DFT results

When triclinic Ta10Nb3(010) [No. 2] (16.2 Å film) is calculated with r2SCAN+SOC, the density of electronic states g(E) within roughly 0.2 eV on either side of the Fermi level is 1.276 states/eV per atom.